Simulation summary

Crystal  Symmetry  Theory  Formation energy [eV/atom]
NRhSiSr  P4/nmm, No. 129  DFT (r2SCAN)  -1.18